First-principles data

AM05 gives Y2ScN3 (space group Cmc2_1, #36) a calculated widest DOS gap near the Fermi level EF of 0.896 eV and a calculated HOMO-LUMO gap of 0.896 eV.
DFT-PBEsol predicts that WMo3 (space group Fm-3m) has a cell volume per atom of 15.4 Å3/atom.
revPBE0 predicts that a neutral V interstitial in MgMnVP2O8F2 (space group P-1) (30-atom cell) has a calculated HOMO-LUMO gap of 2.454 eV, a total spin moment per cell of 17 Bohr magnetons and a highest spin magnetic moment among all atomic sites of 4.608 Bohr magnetons.
GFN1-xTB (tight binding) predicts that ZrSeS (space group Imma) has a modulus of rigidity (Hill average) of 13.91 GPa, an E_VRH of 35.47 GPa, a mixing energy relative to ZrS2 and ZrSe2 in the Fd-3m structure of -36.79 meV atom⁻¹, a Poisson's ratio (Hill) of 0.275, a longitudinal wave velocity of the polycrystalline aggregate of 3.182 km/s and an aggregate shear-wave velocity VS of 1.772 km/s.
HSE12s gives the NaLi4NBr2 (11-20) surface (space group R-3m, #166) (5.7 Å film) (remark: doubtful: it includes the strain energy of another functional's geometry) a surface energy σ of 0.25 J m-2.
hybrid DFT (HSE06) gives a slab model of the (110) surface of K2NiO2 (about 11 Å thick, with Fe for the outermost Ni) a total magnetic moment per atom of 0.60 μB/atom.
HSE06+D3 predicts that a two-dimensional structure of WMoS2Te2 (space group P2/m, #10) (3 layers) has a mean nearest-neighbour distance of 2.495 Å, a thickness t measured between outermost atomic centres of 16.75 Å and a mean layer spacing of 6.697 Å.
DFT-PBEsol gives the (11-20) surface of CaMg2AsSb (space group P3m1) (11.2 Å film) a surface energy σ of 0.76 J m-2.